First-principles data

[rev-vdW-DF2//r2SCAN+rVV10] initially bare Ge(100), with buckled dimers (p(2×2)), after adsorbing 0.8 S per nm², removal of one surface atom as GeS(g), 1.28 nm² cell (remark: not checked against measurements; an upper bound): removal energy of the most easily removed site found, with surface species providing any ligands = 2.52 eV
[r2SCAN+rVV10] amorphous InGaZnO4 with 6.9 OH/nm², band of the Si-H stretch of SiH2 bonded to N and O (the lower in wavenumber of 2 such; one mode per cell) at the reacting site before the step O-H* + O-SiH2(NHtBu)* → (O)2SiH2* + tBuNH2 (earlier: SiH2(NHtBu)2 binds at O-H and loses NHtBu as tBuNH2), 1.2 nm² cell (remark: not checked against measurements; one small patch, and a learned potential made the glass): out-of-plane IR intensity per cell = 34 km/mol
[r2SCAN+rVV10] bare (0001) face of low quartz (SiO2) terminated by siloxane groups, reaction AlMe3 → AlMe2* + Me* (dissociative adsorption), 1.44 nm² cell (remark: this method missed its lab check on barriers; may be largely strain): E(TS) − E(adsorbed reactants) = 2.11 eV, E_TS relative to the separated reactants = 1.54 eV, overall barrier height, max(E_j − E_i) over all states i and later states j = 2.11 eV
[r2SCAN with a full core hole] a-In-Zn-O (cation ratio In:Zn = 1:5), O atom (neighbours Zn at 1.88 Å (which has 4 O), Zn at 1.90 Å (4 O), Zn at 1.94 Å (4 O)), defect-free, quenched sample 6, 1 eV broadening, energy scale calibrated to ZnO's measured peak (remark: such values missed their lab check; a learned potential made the glass): onset energy of the oxygen K-edge NEXAFS spectrum at the 0.25 Mb level = 531.53 eV, spectral centroid E_c of the oxygen K-edge absorption in the range 528 to 548 eV = 538.53 eV, energy of the 1st of 3 peaks in the oxygen K-edge X-ray absorption spectrum = 534.7 eV, energy of the 2nd of 3 maxima in the oxygen K-edge X-ray absorption spectrum = 537.6 eV, O K-edge XANES peak position (peak 3 of 3) = 540.2 eV
[PBEsol on HSE06 geometries] monoclinic hafnium oxide, lutetium-tin pair (Lu_Hf–Sn_Hf), charge +1, spin 1, about C1 symmetry, nucleus: Lu with 7 O at 2.19 to 2.38 Å, part of the defect, 2.23 Å from the atom with the most spin: Voronoi spin population of the atom = 0.024 electrons
[ωB97M-V//r2SCAN+rVV10] (100) surface of β-ZrF4, ligand transfer F* + SOCl2 → Cl* + SOFCl, which hands Cl to a top Zr atom (originally bonded to 6 F), 1.54 nm² cell (remark: not checked against measurements): adsorption energy of the reactant in the initial state, negative when bound = -1.20 eV, ΔE (separated reactants → separated products) = 0.11 eV, ΔE_rxn (separated reactants → adsorbed products, before desorption) = -0.28 eV, E_des of the gaseous product = 0.40 eV
[RPBE//rev-vdW-DF2] the reaction SiH3OC(CF3)(CHC(CF3)(O))* → hfac* + SiH3* on Ir(111), hfac: hexafluoroacetylacetonate (remark: not checked against measurements): surface reaction energy ΔE, each adsorbate in its own cell = 0.10 eV
[DFT-r2SCAN] t-phase ZrO2 (P42/nmc) with 6.25% Ca (cation-site basis) and 3.12% compensating O vacancies (O-site basis), clamped to the polar phase's (001) plane at 0% biaxial strain, in its own lowest orientation, one quasi-random Zr30Ca2O62 cell (remark: not checked against measurements; the tetragonal cell is distorted, and is tetragonal only on average): one third of the trace of the optical dielectric tensor = 4.93
[RPBE + defect scattering theory] ditantalum silicide in #140, oxygen-vacancy pair (O_i–V_Ta) (remark: not checked against measurements; spin-orbit coupling would change it): isotropic average of the dilute-limit defect resistivity per at.% = 69.1 μΩ cm per at.%
[binary-encounter-Bethe (BEB) theory on G0W0 levels//ωB97X-D3(BJ)] gaseous GaCl2(hfac), name: dichloro(hexafluoroacetylacetonato)gallium (remark: this method missed its lab check): total electron ionization (EI) cross-section maximum = 25.6 Å²
[rev-vdW-DF2//r2SCAN+rVV10] H adsorbed on clean GaAs(110), coverage 4.4 nm⁻², removal of one surface atom as GaH(g), 1.35 nm² cell (remark: not checked against measurements; an upper bound): removal energy of the most easily removed site found, with surface species providing any ligands = 3.58 eV
[DFT-r2SCAN] a-In-Ga-O (cation ratio In:Ga = 2:1), In atom (bonded to 6 O; 3.76 Å from the defect) at an O vacancy (charge +2; the missing O was bonded to 1 In and 2 Ga; nearest metals Ga at 2.1 Å, In at 2.2 Å, Ga at 2.6 Å, Ga at 2.8 Å and In at 3.6 Å) (remark: such values missed their lab check, which had only other elements; a learned potential made the glass; includes a lasting rearrangement of the glass): indium-115 quadrupolar coupling C_Q = -195 MHz, EFG asymmetry parameter η = 0.16
[DFT-HSE06] alpha-gallium oxide in #167, rhodium atom occupying a gallium lattice site: r_min(Rh–O), charge state q = 0 = 2.02 Å, off-center displacement of Rh (charge state 0) = 0.13 Å
[LAK on r2SCAN geometries] a-Ga-Zn-O (cation ratio Ga:Zn = 1:5), O atom (neighbours Zn at 1.78 Å (which has 3 O), Zn at 1.91 Å (4 O), Zn at 1.91 Å (4 O); 3.05 Å from the defect) at an O vacancy holding one H (charge +1; as H on metal; the missing O was bonded to 1 Ga and 2 Zn; nearest metals Ga at 1.8 Å, Zn at 1.9 Å, Zn at 2.4 Å, Zn at 3.3 Å and Zn at 3.6 Å) (remark: such values missed their lab check; a learned potential made the glass): ¹⁷O quadrupolar coupling constant C_Q = 3.56 MHz, EFG asymmetry parameter η = 0.88
[DFT-PBEsol] Cu substituting for Al at the coincidence interface of RhAl(110) with O-terminated α-quartz SiO2(0001), one solute atom per 1.25 nm², matched at 10:6 surface cells, rotated by 0°, SiO2 strained by 0.9% and -1.1% (remark: the same calculation in r2SCAN missed its lab check; an idealized interface, with no sites tried inside the SiO2; the partner has distorted; the conductor would break within itself first; the fracture surfaces are metastable; the bare oxygen-rich face may have a lower form): Rice-Wang ΔW_sep per solute, solute retained on the cleaved RhAl surface (< 0 embrittling) = -1.09 eV
[harmonic transition-state theory on rev-vdW-DF2] the reaction Ru(C2H5)Cp(CO)2* → Ru(CH3CH)Cp(CO)2* + H* on Ru(0001) precovered with 7.5 NH per nm², 1.59 nm² cell (remark: this method missed its lab check on clean surfaces' barriers; the layer has a lower arrangement that the search missed; only an estimate, as no saddle converged; may be too fast, as any rise to the separated fragments isn't counted): log10(k_f/s⁻¹) at 200 °C = 7.7, log10(k_f/s⁻¹) at 300 °C = 8.6, log10(k_f/s⁻¹) at 400 °C = 9.3, log10 of the probability of reaction per impinging gas molecule at 300 °C, provided the layer does not block it = 0.0
[ωB97M-V/C-PCM//B3LYP-D4] the aqueous oxidation of the Ga-P bond of Ga(OH)2(H2O)-PH2 (a cluster model of GaP) by H2O2, 4 further explicit waters, etchant at 1 mol/L, multistep oxidation (remark: this method missed its lab check; probably too high, as this functional overestimates saddles with a long O-O bond; includes the metal's uptake of water; the metal may hold too few waters): Gibbs energy of the third transition state relative to the separated reactants (P-O forming, Ga-P breaking, O-O breaking and H transfer, 25 °C) = 92.9 kJ/mol
[ωB97M-V/C-PCM//B3LYP-D4] Al–N bond cleavage in Al(NH2)2(NH3)-NHAl(NH2)2(NH3) (a cluster model of AlN) by OH⁻ in aqueous solution, 3 further explicit waters, etchant at 1 mol/L, hydrolysis (remark: this method missed its lab check; a structure keeps a stray imaginary mode; the metal has fewer neighbors than in many solids, so may react far more easily than its film; the metal may hold too few waters; ωB97M-V's barriers on metals are below measured ones; forms with a further bridge, which can be much lower, were left out): overall free-energy barrier ΔG‡ (25 °C, largest climb from the reactants or any earlier minimum) = 35.7 kJ/mol, log10 k (Eyring, per bond, k in s⁻¹, 25 °C, 1 M etchant) = 6.5
[DFT-HSE06] F on O's site in amorphous In-Ga-Zn oxide (In:Ga:Zn = 1:3:6), at an O site originally bonded to Ga at 1.83 Å, Zn at 2.04 Å, In at 2.13 Å (remark: a learned potential made the glass; not checked against measurements; one site in one model): Fermi level, counted upwards from the conduction band minimum, at which the ion takes two electrons and parts into a neutral O vacancy and a distant ion (charge +1) = 0.07 eV
[DFT (LDA)] perovskite CaTiO3 with 1 K for Ca and 1 Nb for Ti in 8 formula units, one quasi-random cell, stress-free (remark: not checked against measurements; the perovskite cell's tilts and polarity may come from its cation order): excess energy over a mechanical mixture of 0.875 perovskite CaTiO3 and 0.125 perovskite KNbO3 = 84.6 meV per formula unit
[DD-RSH-CAM] BiSbTe3 in #10, beryllium atom occupying a bismuth lattice site, an ordered alloy: r_min(Be–Te), charge state q = -1 = 2.39 Å, off-center displacement of Be (charge state -1) = 1.09 Å
[DFT (LDA)] Be-Ge co-doped wurtzite GaN with 4.17% Be and 4.17% Ge on the cation sites, stress-free, one quasi-random Ga44Be2Ge2N48 cell, uniform polarization reversal through the layered hexagonal structure (remark: not checked against measurements): ferroelectric switching barrier = 475.4 meV per formula unit, energy of the switched state referenced to the as-built state, dopants staying on the same sites = -0.7 meV per formula unit, P_s along c (ΔP/2) = 137.9 μC cm⁻²
[RPBE//rev-vdW-DF2] CH3CCHC(CH3)O(ads) on Ni2Al3(10-11) with Al termination (remark: the same calculation in rev-vdW-DF2 missed its lab check): E_form (ref. CH4(g), H2O(g), H2(g)) = 4.83 eV
[DFT-r2SCAN] lithium tantalate in #161, LiNbO3-type structure, in tension along [10-11], other stresses relaxed (remark: past the first instability in r2SCAN): true tensile stress at 10% strain = 13.7 GPa